Calculated properties

Calculations on thermal ALD of CuAl on Al/Cu-terminated η2-CuAl(001) (axes b < c < a) from Cu(acac)2, then Al(CH3)3 (doses: 10 Pa for 2 s then 100 Pa for 10 s, with 5 s purges, acac: acetylacetonate) with a mean-field microkinetic model on rev-vdW-DF2 (worse than guessing on published processes) (remark: this model missed its lab check; growth from the precursor alone may be false; the precursor already loosens a ligand as it lands; the model has no sink for the precursor's carbon, so any that stays limits growth; saturation is unsure, as dense layers rebuild the surface; no growth of CuAl, with solid C favoured; that may be false, as this functional puts deposition too far uphill; not yet steady) yield a net Al growth per cycle (300 °C) of 0.071 atoms/nm² and a net Cu growth per cycle (300 °C) of 0.044 atoms/nm². With a mean-field microkinetic model on optB88-vdW//rev-vdW-DF2 (worse than guessing on published processes), we obtain for thermal atomic layer deposition of Al3Ti on the aluminum-terminated (110) surface of Al3Ti from Ti(N(CH3)2)4, Al(CH3)2Cl and H2 pulsed in that order (doses: 10 Pa for 2 s then 100 Pa for 10 s then 100 Pa for 10 s, with 5 s purges) (remark: this model missed its lab check; the model has no sink for the precursor's carbon, so any that stays limits growth; saturation is unsure, as dense layers rebuild the surface; no growth of Al3Ti, with solid C favoured; that may be false, as this functional puts deposition too far uphill; the co-reactant alone keeps depositing its own metal; not yet steady) a net Al growth per cycle (400 °C) of 0.011 atoms/nm². Calculations on thermal ALD of RuAl on Al-terminated RuAl(100) using RuH2(PF3)4 followed by AlH3(N(CH3)3) (doses: 10 Pa for 2 s then 100 Pa for 10 s, with 5 s purges) with a mean-field microkinetic model on rev-vdW-DF2 (worse than guessing on published processes) (remark: this model missed its lab check; growth from the precursor alone may be false; some by-products' volatility is assumed; the cycles deposit an excess of the co-reactant's metal, with solid AlP favoured; the co-reactant alone keeps depositing its own metal) yield a net Al growth per cycle (200 °C) of 15 atoms/nm². Calculations on thermal ALD of NiAl on Al-terminated NiAl(100) from Ni(dmap)2, then Al(C2H5)3 (doses: 10 Pa for 2 s then 100 Pa for 10 s, with 5 s purges, dmap: 1-dimethylamino-2-propoxide) with a mean-field microkinetic model on r²SCAN+rVV10//rev-vdW-DF2 (worse than guessing on published processes) (remark: this model missed its lab check; growth from the precursor alone may be false; the precursor already loosens a ligand as it lands; the model has no sink for the precursor's carbon, so any that stays limits growth; saturation is unsure, as dense layers rebuild the surface; unlimited, CVD-like growth from an endless supply of gas, off the film's composition, with solid Al2O3 favoured; the co-reactant alone keeps depositing its own metal; not yet steady) yield a net Al growth per cycle (200 °C) of 37 atoms/nm², a net Ni growth per cycle (200 °C) of 220 atoms/nm², a net Al growth per cycle (400 °C) of 12000 atoms/nm² and a net Ni growth per cycle (400 °C) of 49000 atoms/nm². With a mean-field microkinetic model on RPBE//rev-vdW-DF2 (worse than guessing on published processes), we obtain for thermal ALD of CuAl2 on Al-terminated θ-CuAl2(001) from Cu(acac)2, then AlH(CH3)2 (doses: 10 Pa for 2 s then 100 Pa for 10 s, with 5 s purges, acac: acetylacetonate) (remark: this model missed its lab check; the precursor already loosens a ligand as it lands; the model has no sink for the precursor's carbon, so any that stays limits growth; saturation is unsure, as dense layers rebuild the surface; the cycles deposit an excess of the co-reactant's metal, with solid Al2O3 favoured; the co-reactant alone keeps depositing its own metal; not yet steady) a net Al growth per cycle (300 °C) of 70 atoms/nm² and a net Cu growth per cycle (300 °C) of 0.00 atoms/nm². Calculations on thermal ALD of Ni2Al3 on Al-terminated Ni2Al3(10-11) using Ni(allyl)Cp followed by AlH(CH3)2 (doses: 10 Pa for 2 s then 100 Pa for 10 s, with 5 s purges) with a mean-field microkinetic model on optB88-vdW//rev-vdW-DF2 (worse than guessing on published processes) (remark: this model missed its lab check; growth from the precursor alone may be false; the model has no sink for the precursor's carbon, so any that stays limits growth; the cycles deposit an excess of the co-reactant's metal, with solid Al4C3 favoured; the co-reactant alone keeps depositing its own metal; not yet steady) yield a net Al growth per cycle (100 °C) of 3.7 atoms/nm² and a net Ni growth per cycle (100 °C) of 0.00 atoms/nm². Calculations on thermal ALD of ZrAl3 on Al-terminated D023-ZrAl3(110) from ZrF4, then AlH3(N(CH3)3) (doses: 10 Pa for 2 s then 100 Pa for 10 s, with 5 s purges) with a mean-field microkinetic model on optB88-vdW//rev-vdW-DF2 (worse than guessing on published processes) (remark: this model missed its lab check; some by-products' volatility is assumed; the cycles deposit an excess of the co-reactant's metal, off the film's composition; the amount may depend on the film's assumed reach; the co-reactant alone keeps depositing its own metal) yield a net Al growth per cycle (400 °C) of 1.1e+07 atoms/nm² and a net Zr growth per cycle (400 °C) of 4.8 atoms/nm². Calculations on thermal ALD of CoAl on Al/Co-terminated CoAl(110) from Co(tmeda)Cl2, then Al(N(CH3)2)3, then H2 (doses: 10 Pa for 2 s then 100 Pa for 10 s then 100 Pa for 10 s, with 5 s purges, tmeda: tetramethylethylenediamine) with a mean-field microkinetic model on RPBE//rev-vdW-DF2 (worse than guessing on published processes) (remark: this model missed its lab check; the model has no sink for the precursor's carbon, so any that stays limits growth; no growth of CoAl, with solid AlN favoured; that may be false, as this functional puts deposition too far uphill) yield a net Al growth per cycle (100 °C) of 0.00 atoms/nm² and a net Co growth per cycle (100 °C) of 0.00 atoms/nm².